In3Ga2N2Sb3 (space group C2); PBEsol; V/N 23 Å³ per atom
Pd7Sc3 (space group C2/m); PBEsol; V/N 16 Å³ per atom
MoSnS3Se (space group C2/m); rVV10; V/N 22 Å³ per atom
ordered ZnS0.25Se0.75 (space group Cm); Stillinger-Weber (force field); V/N 22 Å³ per atom